DFT results

compound, symmetry, case, theory, remark, result
Mn2Pd5Sn, "Pbam, orthorhombic", -, r²SCAN+DMFT at 600 K with a fixed double counting, -, resistivity's change with a tenth of the assumed scattering rate 43 %; paramagnet's power factor at 600 K by DMFT 4.4 μW/(cm K²); paramagnet's electronic thermal conductivity at 600 K by DMFT 10.5 W/(m K)
ScCu2Al(1 1 0) surface, "Fm-3m, cubic", -, DFT (PBEsol), -, surface energy 1.65 J/m2
Sc4SiPS2, "I4/mmm, tetragonal", -, DFT (PBEsol), -, density 3.50 g/cm³; states at Fermi level 0.29 per eV per atom
Zr10Ni10Cu3Sn4Bi9, "R3, rhombohedral", -, DFT (r2SCAN), -, formation energy -0.47 eV/atom
Ta5W4B2(1 1 2) surface, "P4/mbm, tetragonal", -, DFT (r2SCAN), -, work function 4.13 eV
RbCu2VTe4, "Ama2, orthorhombic", -, r²SCAN+rVV10, -, magnetic moment 0.00 μB/atom
ordered CuBSe0.5S1.5, "C2, monoclinic", -, hybrid DFT (HSE06), -, computed band gap 2.56 eV
Ba4Al6O13, "C2, monoclinic", -, DFT (r2SCAN), -, volume 16.6 Å³/atom
LaOs3IrSb12, R-3, (10-11) surface, DFT (r2SCAN), may be polar, surface energy 1.19 J/m2
SmNiC2, "Amm2, orthorhombic", -, DFT (r2SCAN), -, bulk modulus 161 GPa
Hf3RuOs2, P-3m1, -, DFT (r2SCAN), -, density 16.61 g/cm³; energy above competing phases -1 meV/atom; cohesive energy 7.77 eV/atom; states at Fermi level 0.14 per eV per atom
NdZn2Ge2(1 1 0) surface, "I4/mmm, tetragonal", -, DFT (r2SCAN), -, work function 3.95 eV
Ta3Os, P4/mmm, -, DFT (r2SCAN), -, magnetic moment 0.00 μB/atom
Hf2Mn3Ir, "R-3m, rhombohedral", -, DFT (r2SCAN), -, density 12.40 g/cm³; energy above competing phases -43 meV/atom; cohesive energy 5.41 eV/atom; states at Fermi level 0.72 per eV per atom
CuCdPtTiO6, "P2221, orthorhombic", -, r²SCAN+rVV10, -, formation energy -1.66 eV/atom
Ge9Si, I-4m2, temperature: 300, DFT (r2SCAN), -, lattice thermal conductivity in its best direction at 300 K by the Boltzmann equation in r2SCAN 46.44 W/(m K); mean lattice thermal conductivity with one isotope of each element at 300 K by the Boltzmann equation in r2SCAN 45.92 W/(m K); share of the heat-carrying phonons' scattering that is by four-phonon collisions at 300 K by the Boltzmann equation in r2SCAN 7.4 %; free path beyond which half of the heat is carried at 300 K by the Boltzmann equation in r2SCAN 358.1 nm; lattice thermal conductivity along a at 300 K by the Boltzmann equation in r2SCAN 46.44 W/(m K); lattice thermal conductivity along b at 300 K by the Boltzmann equation in r2SCAN 46.44 W/(m K)
BeSi2O5, "P2/c, monoclinic", temperature: 600, "Boltzmann equation in PET-MAD, on a structure that the potential relaxed and DFT didn't", -, share of the lattice thermal conductivity that is tunnelling between modes at 600 K by the Boltzmann equation in a learned potential 38.77 %; share of the heat-carrying phonons' scattering that is by four-phonon collisions at 600 K by the Boltzmann equation in a learned potential 23.7 %; free path beyond which half of the heat is carried at 600 K by the Boltzmann equation in a learned potential 2.7 nm; lattice thermal conductivity along a at 600 K by the Boltzmann equation in a learned potential 3.42 W/(m K); lattice thermal conductivity along b at 600 K by the Boltzmann equation in a learned potential 3.84 W/(m K); lattice thermal conductivity along c at 600 K by the Boltzmann equation in a learned potential 2.95 W/(m K)
BiSbSe4, C2/m, -, r²SCAN+rVV10, -, formation energy -0.29 eV/atom
Ag4Sn3, R-3m, start: r²SCAN, G0W0 from r²SCAN, -, lifetime of electrons at 2 eV by G0W0 14.7 fs; inelastic mean free path of electrons at 2 eV by G0W0 19.0 nm; lifetime of holes at 2 eV by G0W0 11.6 fs; inelastic mean free path of holes at 2 eV by G0W0 11.6 nm; inelastic mean free path of electrons at 5 eV by G0W0 3.8 nm
Pr4BiPdSe3(1 2 0) surface, "Amm2, orthorhombic", -, r²SCAN+rVV10, -, surface energy 0.75 J/m2
ordered In0.5Ga0.5S, "P63mc, hexagonal", -, r²SCAN+rVV10, -, formation energy -0.70 eV/atom
Y3Se4(2 0 1) surface, "Cmmm, orthorhombic", -, DFT (r2SCAN), -, work function 3.26 eV
Cs4NiPdSbP3, "Imm2, orthorhombic", -, DFT (r2SCAN), -, volume 33.6 Å³/atom
CuSb2(2 1 1) surface, "Fm-3m, cubic", -, r²SCAN+rVV10, -, work function 4.43 eV